Calculated properties

crystal; space group; case; functional; result
ZnInAlS₄; I4̄; -; DFT-LDA; mean electron mass 0.23 m_e
TlBr; -; two-dimensional structure, biaxial in-plane strain ε = +3.2%; HSE06@PBE; calculated smallest direct gap 3.953 eV
NaLaVO₄; I4mm; applied [001]–[100] shear of +5.4%; DFT (PBE); "density of states within about 0.2 eV of the Fermi level 0.505 states/eV per atom; spin polarisation near the Fermi level 86.83 %; largest spin moment on one atom 0.703 μB; energy relative to the unstrained cell 6.555 meV/atom; shear stress 3.062 GPa"
WMn₃Co₄P₄; Pm; -; DFT (PBE); volume 12 Å³/atom